DFT results

crystal & symmetry & case & theory & remark & result \\
\hline
Cd3N2 & R-3c & - & r2SCAN meta-GGA & - & mean atomic volume 15.6 A^3/atom \\
yttrium diselenide & C2/m & - & DFT (PBEsol) & - & calculated band gap 1.38 eV \\
AlHfTi6 & P-6m2 & +1% biaxial strain in the (0001) plane & DFT (PBEsol) & - & N(E) within ~0.2 eV of EF 0.918 states/eV per atom; strain-induced change in total energy 2.355 meV atom⁻¹; average in-plane stress (tensile positive) 2.049 GPa \\
ordered Hg0.25Zn0.75S & Cm & - & r2SCAN+D3(BJ) & - & ΔHf -0.81 eV atom⁻¹ \\
As2BiGaIn2 & Cm & on the lattice of In2GaAs2Sb & HSE06 hybrid DFT & - & calculated band gap 0.00 eV \\
ordered SrRu2SiAs0.5P0.5 & Amm2 & -1% uniaxial strain along [010] & MACE-MPA-0 (machine-learned potential) & - & strain-induced change in total energy 1.329 meV atom⁻¹; uniaxial tensile stress (negative in compression) -2.284 GPa \\
ZrRhPtPd & Pmmm & - & r2SCAN meta-GGA & - & mean atomic volume 15.8 A^3/atom \\
ordered Zr0.5Ti0.5Ni2Si2 & Cmmm & - & r2SCAN meta-GGA & - & N(E) within ~0.4 eV of EF 0.632 states/eV per atom; highest Γ-point phonon frequency of the simulation cell 520.5 cm-1; energy relative to the composition-weighted average of ZrNi2Si2 and TiNi2Si2 in their I4/mmm forms 9.997 meV atom⁻¹ \\
ordered Zn0.2Cd0.8S0.6Te0.4 & P1 & - & r2SCAN meta-GGA & - & directional harmonic mean hole mass ⟨1/mh*⟩⁻¹ 0.321 mₑ; highest Γ-point phonon frequency of the simulation cell 283.8 cm-1; energy relative to the composition-weighted average of Zn5S3Te2 and Cd5S3Te2 in their C2 forms 4.155 meV atom⁻¹ \\
ordered CuIn0.5Ga0.5S2 & I-42m & - & DFT (PBEsol) & - & second-order elastic constant C44 42.98 GPa; νH 0.330; polycrystalline longitudinal sound velocity 5.147 km s⁻¹; speed of sound (shear waves, polycrystal) 2.591 km s⁻¹; Debye temperature from elastic wave velocities 321.6 K \\
AlLa4Mg & P4/mmm & - & PET-MAD-S 1.6 (machine-learned potential) & doubtful: it relaxed to a cell whose proportions differ from the given one's by over 8% & frequency of the lowest Γ-point optical mode (negative values denote imaginary frequencies) 47.77 cm-1 \\
zinc selenide & R3m & +1% biaxial strain in the (0001) plane & HSE06 hybrid DFT & - & frequency of the lowest Γ-point optical mode (negative values denote imaginary frequencies) 44.86 cm-1 \\
Cd3Mg3Se5Te & P3m1 & -0.8% uniaxial strain along [0001] & DFT-LDA & - & mean atomic volume 27.6 A^3/atom \\
TiAl3-type Pt3V & - & +1.5% uniaxial strain along [110], other dimensions held & r2SCAN meta-GGA & - & frequency of the lowest Γ-point optical mode (negative values denote imaginary frequencies) 106.9 cm-1 \\
NbPd4 & I4/m & -0.5% biaxial strain in the (001) plane & PET-OMat-S (machine-learned potential) & - & strain-induced change in total energy 0.355 meV atom⁻¹; average in-plane stress (tensile positive) -0.763 GPa \\
Sr2MnSnO6 & I4/m & +2.4% biaxial strain in the (001) plane, other dimensions held & HSE06 hybrid DFT & - & largest atomic spin magnetic moment 2.783 μB; strain-induced change in total energy 16.36 meV atom⁻¹; average in-plane stress (tensile positive) 8.597 GPa \\